Al1 Ga1 Y2 (P4/mmm, no. 123) / rSCAN / atomic volume 23.0 Å3/atom